r2SCAN+rVV10 run on hydroxylated monoclinic ZrO2(-111), with 4.5 bridging OH per nm², surface O atom (bonded to 3 Zr, and to Ti of the adsorbate; 1.0 Å below the adsorbate-free surface's top heavy atom) beside the adsorbed product of the step O-H* + Ti(NMe2)4 → O-Ti(NMe2)3* + HNMe2, coverage 0.75 per nm² (remark: the product may have lower forms) finished: minimum bond distance r_min(O–Zr) = 2.20 Å, largest bonded O–Zr distance = 2.32 Å, d(O–Ti_ads) = 2.09 Å